First-principles data

Compound & Symmetry & Case & Functional & Result \\
\hline
BaLa$_{3}$Al$_{8}$ & P3m1, #156 & - & r²SCAN & D$_{calc}$ 4.587 g/cc; mean nearest-neighbour distance 3.029 Å; a-axis length 5.828 Å; c lattice constant 9.476 Å; Ba-site bond length averaged over the 16 nearest neighbours 3.470 Å \\
Cs2PtCl2Br2 & Pmm2 & biaxially strained by -3% in the (001) plane, cell otherwise fixed & r²SCAN & elastic strain energy 6.800 meV atom⁻¹; avg. in-plane stress (+ = tension) -0.990 GPa \\
B2 RhAl & Pm-3m & -1% biaxial strain in the (110) plane & GW (G0W0@PBEsol) & theoretical band gap 0.00 eV \\
HfSn$_{4}$S$_{6}$Se$_{4}$ & P3m1, #156 & under biaxial strain of +0.75% in the (0001) plane & HSE06+D3(BJ) & theoretical band gap 1.08 eV \\